Simulation summary

a search for surface states (r2SCAN) predicts that wurtzite BP (P63mc) (face: (1 1 0)) has a computed combined extension of occupied and unoccupied surface states into the gap of 0.57 eV, a computed in-gap extent of occupied surface states above the bulk VBM of 0.00 eV and a computed band gap narrowing due to unoccupied surface states of 0.57 eV. a search for surface states (r2SCAN) predicts that monoclinic In4CdAs4Se (Cm, monoclinic) (remark: may differ on a face or cut of like energy) has a computed combined extension of occupied and unoccupied surface states into the gap of 0.00 eV, a computed in-gap extent of occupied surface states above the bulk VBM of 0.00 eV and a computed band gap narrowing due to unoccupied surface states of 0.00 eV. a search for surface states (r2SCAN) gives triclinic SnHgAg2SeS3 (P1, triclinic) (remark: a learned potential puts a cut that couldn't be used 0.12 J/m² lower; a narrow gap among heavy atoms, without spin-orbit coupling) a computed combined extension of occupied and unoccupied surface states into the gap of 0.09 eV, a computed in-gap extent of occupied surface states above the bulk VBM of 0.09 eV and a computed band gap narrowing due to unoccupied surface states of 0.00 eV. a search for surface states (r2SCAN) predicts that monoclinic BeHg2Te3 (Cc, monoclinic) (remark: may differ on a face or cut of like energy) has a computed combined extension of occupied and unoccupied surface states into the gap of 0.00 eV, a computed in-gap extent of occupied surface states above the bulk VBM of 0.00 eV and a computed band gap narrowing due to unoccupied surface states of 0.00 eV. a search for surface states (r2SCAN) gives trigonal Mg2SrSb2 (P-3m1, trigonal) (face: (0 0 1)) a computed combined extension of occupied and unoccupied surface states into the gap of 0.00 eV, a computed in-gap extent of occupied surface states above the bulk VBM of 0.00 eV and a computed band gap narrowing due to unoccupied surface states of 0.00 eV. a search for surface states (r2SCAN) predicts that cubic ScY3O6 (Ia-3, cubic) has a computed combined extension of occupied and unoccupied surface states into the gap of 0.64 eV, a computed in-gap extent of occupied surface states above the bulk VBM of 0.45 eV and a computed band gap narrowing due to unoccupied surface states of 0.19 eV. a search for surface states (r2SCAN) gives MgBeS2 (I-42d) (face: (1 1 0), atoms: as cut) a computed combined extension of occupied and unoccupied surface states into the gap of 0.24 eV, a computed in-gap extent of occupied surface states above the bulk VBM of 0.08 eV and a computed band gap narrowing due to unoccupied surface states of 0.16 eV. a search for surface states (r2SCAN+rVV10) gives Ag2BeSnTe4 (I-4) (remark: may differ on a face or cut of like energy) a computed combined extension of occupied and unoccupied surface states into the gap of 0.34 eV, a computed in-gap extent of occupied surface states above the bulk VBM of 0.11 eV and a computed band gap narrowing due to unoccupied surface states of 0.23 eV. a search for surface states (r2SCAN) predicts that Ag2CuPS4 (Pmn21) (remark: may differ on a face or cut of like energy) has a computed combined extension of occupied and unoccupied surface states into the gap of 0.00 eV, a computed in-gap extent of occupied surface states above the bulk VBM of 0.00 eV and a computed band gap narrowing due to unoccupied surface states of 0.00 eV. a search for surface states (r2SCAN+rVV10) predicts that defect chalcopyrite cadmium selenogallate (face: (1 0 2)) has a computed combined extension of occupied and unoccupied surface states into the gap of 0.69 eV, a computed in-gap extent of occupied surface states above the bulk VBM of 0.69 eV and a computed band gap narrowing due to unoccupied surface states of 0.00 eV. a search for surface states (r2SCAN+rVV10) predicts that Ag4CdGe2S7 (Cc) (remark: may differ on a face or cut of like energy; a learned potential puts a cut that couldn't be used 0.13 J/m² lower) has a computed combined extension of occupied and unoccupied surface states into the gap of 1.17 eV. a search for surface states (r2SCAN+rVV10) gives triclinic SnHgAg2Se3S (P1, triclinic) (remark: a learned potential puts a cut that couldn't be used 0.11 J/m² lower; a narrow gap among heavy atoms, without spin-orbit coupling) a computed combined extension of occupied and unoccupied surface states into the gap of 0.19 eV, a computed in-gap extent of occupied surface states above the bulk VBM of 0.19 eV and a computed band gap narrowing due to unoccupied surface states of 0.00 eV. a search for surface states (r2SCAN) gives B4C (Cm) (remark: may differ on a face or cut of like energy) a computed combined extension of occupied and unoccupied surface states into the gap of 3.22 eV. a search for surface states (r2SCAN+rVV10) gives tetragonal BeAg2SiTe4 (I-4, tetragonal) (face: (1 0 0)) a computed combined extension of occupied and unoccupied surface states into the gap of 0.27 eV, a computed in-gap extent of occupied surface states above the bulk VBM of 0.27 eV and a computed band gap narrowing due to unoccupied surface states of 0.00 eV. a search for surface states (r2SCAN+rVV10) predicts that CuAu-ordered Ga0.5Al0.5As (remark: may differ on a face or cut of like energy) has a computed combined extension of occupied and unoccupied surface states into the gap of 0.28 eV, a computed in-gap extent of occupied surface states above the bulk VBM of 0.00 eV and a computed band gap narrowing due to unoccupied surface states of 0.28 eV. a search for surface states (r2SCAN) gives beta-NaFeO2-type magnesium silicon nitride (face: (0 1 0)) a computed combined extension of occupied and unoccupied surface states into the gap of 1.18 eV, a computed in-gap extent of occupied surface states above the bulk VBM of 0.18 eV and a computed band gap narrowing due to unoccupied surface states of 0.99 eV.